Computed values

Task: estimate the r2SCAN+rVV10 result for orthorhombic perovskite yttrium orthoscandate.
Answer: volume per atom 12.2 Å³ per atom